With DFT-PBEsol, we obtain for cubic SnPb3Se4 (Pm-3m) a formation energy from the elements of -0.51 eV atom⁻¹.